DFT results

## CdSe2TeZn2 [Cmc2_1]
DFT-PBEsol results
min. optical phonon freq. at Γ (imag. as negative): 38.67 1/cm

## GdRu2 [Fd-3m]
DFT-HSE06 results
remark: not the ground state
min. optical phonon freq. at Γ (imag. as negative): -81.00 1/cm

## Al4As3GaN2 [R3m], under biaxial strain of +1.5% in the (0001) plane, other dimensions fixed
DFT-r2SCAN results
min. optical phonon freq. at Γ (imag. as negative): 52.46 1/cm

## AuPd2V [P4/mmm]
DFT-r2SCAN results
min. optical phonon freq. at Γ (imag. as negative): 69.87 1/cm

## InLa2O6Sc [R-3], lattice fixed to that of La2AlInO6
DFT-PBEsol results
min. optical phonon freq. at Γ (imag. as negative): -78.53 1/cm

## cerium oxytelluride [P-3m1]
SevenNet-l3i5 (machine-learned potential) results
min. optical phonon freq. at Γ (imag. as negative): 84.13 1/cm

## half-Heusler CuMgSb, lattice fixed to that of MgRhSb
DFT-PBEsol results
min. optical phonon freq. at Γ (imag. as negative): 163.6 1/cm

## AlGa2Mo3Sb3 [Fmm2], under biaxial strain of -0.8% in the (100) plane
PET-OMAD-S (machine-learned potential) results
min. optical phonon freq. at Γ (imag. as negative): 104.7 1/cm

## Co4ScZr [F-43m]
PET-OMat-S (machine-learned potential) results
min. optical phonon freq. at Γ (imag. as negative): 139.8 1/cm

## BeS2SeZn2 [I-4m2]
DFT-PBEsol results
min. optical phonon freq. at Γ (imag. as negative): 72.43 1/cm
average ε∞: 6.251
zero-frequency electronic refractive index (directional average): 2.500
birefringence Δn (ne − no): 0.007

## GeSnS3Te [P3m1]
DFT (LDA) results
min. optical phonon freq. at Γ (imag. as negative): 30.99 1/cm

## TaCo3 [Pmmn]
DFT-r2SCAN results
min. optical phonon freq. at Γ (imag. as negative): 104.2 1/cm

## MnPd7 [Fm-3m]
DFT-HSE06 results
remark: not the ground state
min. optical phonon freq. at Γ (imag. as negative): 92.93 1/cm

## PbAs2S4 [R-3m]
rVV10 results
min. optical phonon freq. at Γ (imag. as negative): -52.22 1/cm

## GaLu3O6 [Cmc2_1], at 12 GPa
DFT-PBEsol results
min. optical phonon freq. at Γ (imag. as negative): 77.51 1/cm
average ε∞: 4.382
zero-frequency electronic refractive index (directional average): 2.093

## Al3Ni2W [P4/mmm]
PET-OMat-S (machine-learned potential) results
min. optical phonon freq. at Γ (imag. as negative): 93.55 1/cm

## SSe2Sn4Te [Cmmm]
SevenNet-0 (machine-learned potential) results
min. optical phonon freq. at Γ (imag. as negative): -65.60 1/cm

## Li2NaInCl6 [R3], -1.6% biaxial strain in the (10-10) plane
DFT-PBEsol results
min. optical phonon freq. at Γ (imag. as negative): 88.79 1/cm

## MnO3Sr2 [Immm]
rigid-ion Morse (force field) results
remark: doubtful: it relaxed to a cell whose proportions differ from the given one's by over 8%
min. optical phonon freq. at Γ (imag. as negative): -55.92 1/cm

## AlBaZn2 [R-3m]
DFT-HSE06 results
min. optical phonon freq. at Γ (imag. as negative): 74.66 1/cm

## Cd3Hg2S4Te [Imm2], under biaxial strain of +3% in the (100) plane
DFT-r2SCAN results
min. optical phonon freq. at Γ (imag. as negative): 14.27 1/cm

## B2 cobalt monoaluminide, under biaxial strain of +3% in the (111) plane
DFT-PBEsol results
min. optical phonon freq. at Γ (imag. as negative): 291.2 1/cm

## RbSeTl [R3m]
MACE-MPA-0 (machine-learned potential) results
min. optical phonon freq. at Γ (imag. as negative): 59.62 1/cm

## ordered Sr0.5Ba0.5Br [R-3m]
MACE-MPA-0 (machine-learned potential) results
remark: doubtful: it relaxed to a cell whose proportions differ from the given one's by over 8%
min. optical phonon freq. at Γ (imag. as negative): 13.01 1/cm

## BaSe4W [I4_1/amd]
DFT-PBEsol results
min. optical phonon freq. at Γ (imag. as negative): -25.83 1/cm

## IrLiSnZr [F-43m]
DFT-HSE06 results
min. optical phonon freq. at Γ (imag. as negative): 157.6 1/cm

## BeMg3S2Se2 [R3m]
PET-OMAD-S (machine-learned potential) results
min. optical phonon freq. at Γ (imag. as negative): 41.37 1/cm

## Pt2Al3 [I4/mmm]
DFT-HSE06 results
min. optical phonon freq. at Γ (imag. as negative): 77.68 1/cm

## Be4Mg2S3Se3 [P3m1]
PET-MAD-S 1.6 (machine-learned potential) results
min. optical phonon freq. at Γ (imag. as negative): 40.72 1/cm

## In3Zr [I4/mmm]
HSEsol results
min. optical phonon freq. at Γ (imag. as negative): 82.10 1/cm

## Mo6TiV4Zr [C2/m]
DFT-PBEsol results
min. optical phonon freq. at Γ (imag. as negative): 135.4 1/cm

## In3GaSe2S2 [Cm], at 1.5 GPa
rVV10 results
min. optical phonon freq. at Γ (imag. as negative): 45.80 1/cm